orthorhombic Hf11Ru [#71], cell parameters taken from Nb11Ru by GGA-PBEsol → DOS within ~0.4 eV of EF 1.091 states/eV per atom
monoclinic PbGeSi3 [#12], cell parameters taken from SnGeSi3 by DFT-LDA → DOS within ~0.2 eV of EF 0.052 states/eV per atom
orthorhombic Ca2LaAuSe4 [#65] by r²SCAN → V/N 26.6 Å3/atom
monoclinic Cs2PdHg2Cl8 [#12] by r²SCAN → enthalpy of formation -1.26 eV per atom